First-principles data

r2SCAN shifted to the HSE06 gap predicts that Ba3CdPu2O9 (P-3m1, No. 164) has a RI at 589 nm (polarization ⊥ c) of 2.14 and a c-axis refractive index at 589 nm of 2.17.
r2SCAN+rVV10 shifted to the HSE06 gap predicts that Cs2CuBr5 (I4mm, No. 107) has a RI at 589 nm (polarization ⊥ c) of 1.02 and a c-axis refractive index at 589 nm of 0.72.
r2SCAN+rVV10 shifted to the HSE06 gap predicts that ZnS2O6F2 (P-3, No. 147) has a RI at 589 nm (polarization ⊥ c) of 1.58 and a c-axis refractive index at 589 nm of 1.52.
r2SCAN+rVV10 shifted to the HSE06 gap gives NaH3 (C2/m, No. 12) an index of refraction along b at a wavelength of 589 nm of 1.45, a refractive index at 589 nm in a direction 34° from the a axis of 1.48 and a refractive index at 589 nm at 47° to the c axis of 1.55.
r2SCAN+rVV10 shifted to the HSE06 gap predicts that FrKAuSb (P2_1/m, No. 11) has a refractive index at 589 nm in a direction 9° from the a axis of 2.82, a principal refractive index at 589 nm (axis nearly normal to the ab plane) of 3.80 and an index of refraction along b at a wavelength of 589 nm of 3.82.
r2SCAN+U shifted to the HSE06 gap predicts that alpha-CaCr2O4 has a refractive index along the a axis at 589 nm of 2.05, an index of refraction along b at a wavelength of 589 nm of 1.97 and a c-axis refractive index at 589 nm of 2.06.
r2SCAN+rVV10 shifted to the HSE06 gap gives KLi2AcBi2 (P-3m1, No. 164) a RI at 589 nm (polarization ⊥ c) of 4.52 and a c-axis refractive index at 589 nm of 3.22.
r2SCAN shifted to the HSE06 gap gives Li2LaTcN4 (Pmn2_1, No. 31) a refractive index along the a axis at 589 nm of 3.05, an index of refraction along b at a wavelength of 589 nm of 2.83 and a c-axis refractive index at 589 nm of 2.86.
r2SCAN shifted to the HSE06 gap + spin-orbit coupling predicts that BiTeCl (P63mc) has a RI at 589 nm (polarization ⊥ c) of 3.73 and a c-axis refractive index at 589 nm of 3.19.
r2SCAN+rVV10 shifted to the HSE06 gap predicts that Ca(SH)Br (P6_3mc, No. 186) has a RI at 589 nm (polarization ⊥ c) of 1.84 and a c-axis refractive index at 589 nm of 1.82.
r2SCAN+U+rVV10 shifted to the HSE06 gap gives NaTiSnCl6 (C2/c, No. 15) a refractive index at 589 nm in a direction 38° from the a axis of 2.05, a refractive index at 589 nm at 38° to the c axis of 2.07 and an index of refraction along b at a wavelength of 589 nm of 2.08.
r2SCAN+rVV10 shifted to the HSE06 gap gives CaBi2O(BO3)2 (Pnma, No. 62) a refractive index along the a axis at 589 nm of 2.18, an index of refraction along b at a wavelength of 589 nm of 2.06 and a c-axis refractive index at 589 nm of 2.12.
r2SCAN shifted to the HSE06 gap predicts that Mg2HfSnN4 (P2/m, No. 10) has a refractive index at 589 nm at 9° to the c axis of 2.50, a RI at 589 nm (almost normal to the bc plane) of 2.66 and an index of refraction along b at a wavelength of 589 nm of 2.70.
r2SCAN shifted to the HSE06 gap gives Cr2VSe4 (C2/m, No. 12) a refractive index at 589 nm in a direction 25° from the a axis of 3.90, a refractive index at 589 nm at 46° to the c axis of 3.97 and a RI at 589 nm (vibration direction 19° from b) of 4.50.
r2SCAN+rVV10 shifted to the HSE06 gap gives RhTeAt (C2/m, No. 12) a refractive index at 589 nm in a direction 4° from the a axis of 3.00, an index of refraction along b at a wavelength of 589 nm of 4.06 and a principal refractive index at 589 nm (axis nearly normal to the ab plane) of 3.80.
r2SCAN+rVV10 shifted to the HSE06 gap predicts that C20H20N2O6 (P-1, No. 2) has a RI at 589 nm (almost normal to the bc plane) of 1.59, a refractive index at 589 nm at 26° to the c axis of 1.88 and a RI at 589 nm (vibration direction 33° from b) of 2.15.